Q: What does PET-MAD-S 1.6 (machine-learned potential) give for cubic perovskite BaMoO3 [Pm-3m] (at 6 GPa)?
A: The wavenumber of the lowest-lying optical phonon at the Brillouin zone centre (negative if imaginary) is 155.9 cm⁻¹.